First-principles data

With rVV10, we obtain for monoclinic Cd3SnAt8 (space group No. 6) a computed band gap of 0.80 eV.
Calculations on monoclinic Ba4In4AsP3 (space group No. 6) with r²SCAN yield a density of states within about 0.4 eV of the Fermi level of 0.176 states/eV per atom and an energy of mixing from BaInP and BaInAs in the Pnma structure of 1.300 meV/atom.
Calculations on a (110) slab of monoclinic Ti4TaAl5 (space group No. 10) (film thickness 5.2 Å) with r2SCAN+SOC yield a work function of 3.75 eV.
With PBEsol+DMFT, we obtain for NiAlO4 (space group Pmmm) a computed band gap of 0.00 eV.
With r²SCAN, we obtain for the neutral Cu interstitial (Cu(i)) in orthorhombic AgTlS (space group No. 62) (24-atom supercell, referenced to the pure elements) a defect formation energy of 1.09 eV.
Calculations on monoclinic MgSn3PbSe5 (space group No. 8) with GGA-PBEsol yield an energy of formation of -0.60 eV/atom.
With GGA-PBEsol, we obtain for a neutral vacancy on the Sn sublattice (V(Sn)) (site 2 of 2) in a sheet of HfNbSn2S8 (36-atom supercell, referenced to the pure elements) a defect formation energy of 3.81 eV.
With GGA-PBEsol, we obtain for a neutral Cs-on-Rb antisite in Cs2RbInI4 (space group P2/m) (32-atom cell) a computed widest gap near the Fermi level of 2.758 eV and a computed gap between filled and empty levels of 2.758 eV.
Calculations on a neutral Au-on-Pd antisite (Au(Pd)) (site 4 of 5) in tetragonal Pd14AuBi (space group No. 123) (32-atom supercell) with r2SCAN+SOC yield a density of states within about 0.4 eV of the Fermi level of 1.235 states/eV per atom.
Calculations on TiAuCuIn (space group F-43m) with vdW-DF2 yield a density of states within about 0.2 eV of the Fermi level of 0.583 states/eV per atom and a mean Fermi velocity of 3.571 10⁵ m/s.
With r²SCAN, we obtain for a (100) slab of tetragonal BaMgAg (space group No. 129) (film thickness 9.4 Å) a mean distance to the nearest neighbour of 3.023 Å, a distance between the film's outermost nuclei of 7.184 Å and a shortest distance between two atoms of 2.806 Å.
With r²SCAN, we obtain for trigonal Hf3ZrC2Sn2 (space group No. 156) a lattice constant a of 3.344 Å and a lattice constant c of 14.46 Å.
Calculations on a neutral Cl interstitial in CsLiTeCl6 (space group P312) (27-atom cell, from the pure elements) with r²SCAN (remark: doubtful: the cell, or its vacuum, may be too small for this result) yield a defect formation energy of 0.70 eV.
With GGA-PBEsol, we obtain for tetragonal Nb3Au (space group No. 123) a density of states within about 0.4 eV of the Fermi level of 0.898 states/eV per atom.
Calculations on a (010) slab of orthorhombic CoPSe (cobalt phosphoselenide) (space group No. 29) (film thickness 11.1 Å) with LDA (remark: doubtful: it includes the strain energy of another functional's geometry) yield a surface energy of 1.14 J/m2.
Calculations on a (001) slab of monoclinic CaIrGaAl (space group No. 12) (film thickness 21.3 Å) with vdW-DF-cx yield a work function of 3.74 eV.